r2SCAN ΔSCF on r2SCAN+rVV10 geometries run on clean Ru(0001), C atom (bonded to 3 H and Pt) of intact adsorbed Pt(MeCp)Me3, coverage 0.99 per nm² (remark: not checked against measurements; partly dissociated, with a bond stretched by over 18%; at best metastable, as a reacted form is lower) finished: initial-state part of the C 1s shift (relative to C bonded to 3 H and Pt in gaseous Pt(MeCp)Me3, after adding the adsorbate-free surface's work function) = 1.69 eV
r2SCAN ΔSCF on r2SCAN+rVV10 geometries run on clean Ir(111), C atom (in C4H10NSi; bonded to 2 H, N and C; one of 2 alike) of reacted SiH3(NEt2) (split into C4H10NSi (on Ir) and 3 × H (on Ir)), coverage 0.98 per nm² (remark: not checked against measurements; other products may be lower) finished: initial-state part of the C 1s shift (relative to C bonded to 2 H, N and C in gaseous SiH3(NEt2), after adding the adsorbate-free surface's work function) = 1.36 eV
r2SCAN ΔSCF on r2SCAN+rVV10 geometries run on bare TiN(100) surface, C atom (in C9H17HfN2; bonded to 3 H and N; one of 4 alike) of the adsorbed product of the step HfCp(NMe2)3 → Hf(C5H5)(NMe2)2* + NMe2*, coverage 0.86 per nm² (remark: not checked against measurements; the program warned about the relaxation's electronic state; the product may have lower forms) finished: initial-state part of the C 1s shift (relative to C bonded to 3 H and N in gaseous HfCp(NMe2)3, after adding the adsorbate-free surface's work function) = 0.48 eV
r2SCAN ΔSCF on r2SCAN+rVV10 geometries run on bare, unpassivated (0001) surface of the α polymorph of Al2O3, C atom (bonded to 3 F and C; one of 2 alike) of intact adsorbed hexafluoroacetylacetone (enol), coverage 0.73 per nm² (remark: not checked against measurements; at best metastable, as a reacted form is lower; a bond of the surface opens) finished: initial-state part of the C 1s shift (relative to C bonded to 3 F and C in gaseous Hhfac, 1.32, 1.34, 1.35 and 1.54 Å from its heavy neighbours) = 0.43 eV
r2SCAN ΔSCF on r2SCAN+rVV10 geometries run on bare Cu(111), C atom (bonded to 3 H and N) of intact adsorbed MeNHNH2, coverage 1.14 per nm² (remark: not checked against measurements) finished: initial-state part of the C 1s shift (relative to C bonded to 3 H and N in gaseous MeNHNH2, after adding the adsorbate-free surface's work function) = 2.06 eV
r2SCAN ΔSCF on r2SCAN+rVV10 geometries run on clean Mo(110), C atom (in C8H10O2Ru; bonded to 3 C and Ru; one of 2 alike) of reacted tricarbonyl(2,3-dimethylbutadiene)ruthenium (split into C8H10O2Ru (on Mo) and CO (on Mo)), coverage 0.89 per nm² (remark: not checked against measurements; other products may be lower) finished: initial-state part of the C 1s shift (relative to C bonded to 3 C and Ru in gaseous Ru(dmbd)(CO)3, after adding the adsorbate-free surface's work function) = 0.39 eV
r2SCAN ΔSCF on r2SCAN+rVV10 geometries run on bare Rh(111), C atom (bonded to H, 2 C and Mg; one of 5 alike) of intact adsorbed MgCp2, coverage 1.01 per nm² (remark: not checked against measurements; partly dissociated, with a bond stretched by over 18%; at best metastable, as a reacted form is lower) finished: initial-state part of the C 1s shift (relative to C bonded to H, 2 C and Mg in gaseous MgCp2, after adding the adsorbate-free surface's work function) = 1.69 eV